First-principles data

C<sub>8</sub>H<sub>32</sub>N<sub>4</sub>O<sub>16</sub>P<sub>4</sub> (#82), at 1 GPa
functional: DD-r2SCANH
calculated band gap: 10.14 eV

Ge4SeTe3 (Cm)
functional: GW (G0W0@r2SCAN)
calculated band gap: 0.62 eV